First-principles data

Ba2EuUO6 in P21/c by DFT (r2SCAN) → DOS(EF) (with SOC) 1.08 per eV per atom
CdZnSeS in R3m by DFT (r2SCAN) → electric field gradient Vzz at Se 8.75 ×10²¹ V/m², asymmetry parameter of the electric field gradient at Se 0.00, electric field gradient Vzz at S -1.84 ×10²¹ V/m², asymmetry parameter of the electric field gradient at S 0.00, absolute value of eQV_zz/h at the sulfur nucleus 3.09 MHz, highest NQR transition frequency for S 1.55 MHz